DFT results

Q: What does MACE-MPA-0 (machine-learned potential) give for ordered Hf0.25Ti0.75N (Pm-3m, no. 221)?
A: The average volume per atom is 10.2 A^3/atom.